First-principles data

PET-OMat-S (machine-learned potential) predicts that Ti2HfMoC4 (P2/m) (+3.6% uniaxial strain along [001]) has a strain energy Es of 18.20 meV atom⁻¹ and a uniaxial stress σ (positive in tension) of 14.80 GPa.

PET-OMat-S (machine-learned potential) gives In3Ga2As5 (R3m) (+0.8% biaxial strain in the (11-20) plane) a strain energy Es of 1.133 meV atom⁻¹ and a mean biaxial stress (tension positive) of 0.829 GPa.

DFT-PBE gives ordered GaAs0.5Sb0.5 (P3m1, No. 156) ((0001) biaxial strain, ε∥ = +3%, ε⊥ = 0) a strain energy Es of 17.82 meV atom⁻¹ and a mean biaxial stress (tension positive) of 3.308 GPa.

WC predicts that L12 FeNi3 (Pm-3m) (+1.5% uniaxial strain along [001]) (remark: doubtful: it includes the strain energy of another functional's geometry) has a strain energy Es of 1.190 meV atom⁻¹.

DFT (LDA) predicts that Sb2WO6 (Aea2, No. 41) ((001) biaxial strain, ε∥ = -3%, ε⊥ = 0) (remark: doubtful) has a strain energy Es of 19.94 meV atom⁻¹.

DFT-PBEsol predicts that Zn2MgO3 (Cmc21, No. 36) (-3% (001) biaxial strain) has a strain energy Es of 14.71 meV atom⁻¹ and a mean biaxial stress (tension positive) of -6.626 GPa.

DFT-PBEsol gives TaLaMg2O6 (R-3, No. 148) (+2% (0001) biaxial strain) a strain energy Es of 9.615 meV atom⁻¹ and a mean biaxial stress (tension positive) of 6.142 GPa.

PET-MAD-S 1.6 (machine-learned potential) predicts that Cu3Pd2 (P4/mmm, No. 123) (+1.12% [110]/[001] shear strain) has a strain energy Es of 0.454 meV atom⁻¹ and a τ of 1.055 GPa.

PET-MAD-S 1.6 (machine-learned potential) gives double perovskite BiNaCs2I6 (+0.75% (111) biaxial strain) a strain energy Es of 0.401 meV atom⁻¹ and a mean biaxial stress (tension positive) of 0.171 GPa.

PET-OMat-S (machine-learned potential) predicts that ZrMoN2 (R-3m) (+0.75% biaxial strain in the (10-10) plane) has a strain energy Es of 0.573 meV atom⁻¹ and a mean biaxial stress (tension positive) of 1.276 GPa.

PET-OMAD-S (machine-learned potential) gives Sn2Cu3Ag3 (Pmm2, No. 25) (+0.75% (001) biaxial strain) a strain energy Es of 0.590 meV atom⁻¹ and a mean biaxial stress (tension positive) of 0.539 GPa.

DFT-PBE predicts that ordered PbHf0.5Ti0.5O3 (Pmm2, No. 25) (+2.4% (001) biaxial strain) has a strain energy Es of 9.314 meV atom⁻¹ and a mean biaxial stress (tension positive) of 4.783 GPa.

PBE+D3(BJ) gives Sb2SSeTe (R3m, No. 160) ((0001) biaxial strain, ε∥ = +1.5%, ε⊥ = 0) a strain energy Es of 4.216 meV atom⁻¹ and a mean biaxial stress (tension positive) of 1.662 GPa.

MACE-MPA-0 (machine-learned potential) predicts that TiZr2Ba3O9 (P4/mmm, No. 123) (uniaxially strained by -0.5% along [110]) has a strain energy Es of 0.259 meV atom⁻¹ and a uniaxial stress σ (positive in tension) of -1.129 GPa.

DFT (LDA) gives ordered Ge1.5Si1.5N4 (C2, No. 5) (uniaxially strained by +1.2% along [001]) a strain energy Es of 0.949 meV atom⁻¹ and a uniaxial stress σ (positive in tension) of 2.464 GPa.

DFT-PBEsol predicts that PdPtTe4 (P21/c, No. 14) (+2.4% [001] uniaxial strain, lateral dimensions fixed) has a strain energy Es of 5.520 meV atom⁻¹ and a uniaxial stress σ (positive in tension) of 2.984 GPa.